Simulation summary

Compound	Symmetry	Method	Result
C5H9NOS	P21/c	r2SCAN+rVV10	m_e* (DOS) 3.4 m₀; electron effective density of states (Nc) at 300 K 1.6e+20 cm⁻³; ΔE to next CB 0.00 eV; hole eff. mass 6.2 m₀; hole DOS effective mass 8.9 m₀; effective valence band density of states (300 K) 6.7e+20 cm⁻³
magnesium gallium sulfide	I-42m	r²SCAN	effective mass of electrons 0.26 m₀
La-Rh-Sn compound LaRh5Sn2	Immm	r²SCAN	Bader volume averaged over La sites 21.4 Å3; Bader volume averaged over Rh sites 18.6 Å3; Bader volume averaged over Sn sites 17.9 Å3
Y-Ag-Au compound Y3AgAu2	P4/mmm	r²SCAN	ρλ along the worst axis 14.2 ×10⁻¹⁶ Ω m²
Ba-Au-Ga compound BaAu3Ga	P4/nmm	r²SCAN	bulk modulus B 72 GPa
Sc-Co-Cu compound Sc3CoCu	Fmmm	r²SCAN	3d orbital population per Sc atom (occupied states) 1.9; normalized first moment of the occupied Sc 3d projected density of states about E_F -1.61 eV; 3d orbital population per Co atom (occupied states) 8.0; normalized first moment of the occupied Co 3d projected density of states about E_F -1.79 eV; 3d orbital population per Cu atom (occupied states) 9.7; normalized first moment of the occupied Cu 3d projected density of states about E_F -3.22 eV
Sr2Rh4GaAs3 (strontium rhodium gallium arsenide)	P-4m2	r²SCAN	Im ε_inter at ħω = 3 eV 7.8; Im ε_inter at ħω = 5 eV 5.4
YCu3Zn	I4mm	r²SCAN	Bader volume averaged over Y sites 15.7 Å3; Bader volume averaged over Cu sites 16.0 Å3; Bader volume averaged over Zn sites 17.0 Å3
KFeCr2O8 (potassium iron chromium oxide)	P-3	r2SCAN+U shifted to the HSE06 gap	refractive index for 589 nm light polarised normal to the c axis 2.25; RI at 589 nm (along c) 2.24
Y4CuTe (yttrium copper telluride)	Pnma	r²SCAN	atomic volume 26.8 Å³ per atom
PtC6N4H12Cl2	P-1	r2SCAN+rVV10	hole effective mass at 4° from [10−1] 1.2 m₀; hole effective mass at 16° from [1−10] 9.5 m₀; hole effective mass at 15° from [111] 25 m₀
TiNbRhIr	I-4m2	r²SCAN	5d orbital population per Ir atom (occupied states) 7.9; normalized first moment of the occupied Ir 5d projected density of states about E_F -3.46 eV
gamma′-tetrairon mononitride	Pm-3m	r²SCAN	V_zz(N) 0.00 ×10²¹ V/m²
Ni3Pt4Sb (nickel platinum antimonide)	I4/mmm	r²SCAN	3d orbital population per Ni atom (occupied states) 8.8; normalized first moment of the occupied Ni 3d projected density of states about E_F -1.95 eV; 5d orbital population per Pt atom (occupied states) 9.0; normalized first moment of the occupied Pt 5d projected density of states about E_F -3.84 eV; 5s orbital population per Sb atom (occupied states) 1.6; normalized first moment of the occupied Sb 5s projected density of states about E_F -10.74 eV
TiNb2Si6 (titanium niobium silicide)	C222	r²SCAN	ρλ along the worst axis 24.4 ×10⁻¹⁶ Ω m²
LaZr4S8	R-3m	r²SCAN	Fermi-level density of states 0.30 per eV per atom
Hf3NiRh2InAl2	Amm2	r²SCAN	elastic constant C44 73.8 GPa; elastic constant C55 90.8 GPa; elastic constant C66 99.1 GPa
La2UPuN4 (lanthanum uranium plutonium nitride)	P2/m	r²SCAN	total magnetic moment per atom 0.00 μ_B/atom
AuSnSe (gold tin selenide)	Pnma	r2SCAN+rVV10	calculated bandgap energy 0.00 eV
Y-Pt-Al compound YPt2Al2	I4/mmm	r²SCAN	real permittivity ε′ at 633 nm -12; imaginary part of the dielectric function at 633 nm 11
TbFeSi (terbium iron silicide)	P4/nmm	r²SCAN	Im ε_inter at ħω = 0.5 eV 67; Im ε_inter at ħω = 0.75 eV 38; Im ε_inter at ħω = 1 eV 26; Im ε_inter at ħω = 1.25 eV 23; Im ε_inter at ħω = 1.5 eV 19; Im ε_inter at ħω = 2 eV 15
manganese tetrafluoroborate	C2/m	r2SCAN+U+rVV10	m_e* (DOS) 12 m₀; electron effective density of states (Nc) at 300 K 1e+21 cm⁻³; energy offset of the next same-spin conduction band 0.00 eV; spin splitting between the conduction band edges 0.16 eV; hole eff. mass 11 m₀; hole DOS effective mass 15 m₀
YZrMn4Ge4 (yttrium zirconium manganese germanide)	P4/mmm	r²SCAN	relative change in magnetic moment per unit volumetric strain, (dM/M)/(dV/V) 0.83; incompressibility K 92.2 GPa
MnNi2Pt	P4/mmm	r²SCAN	real permittivity ε′ at 633 nm 9.6; imaginary part of the dielectric function at 633 nm 23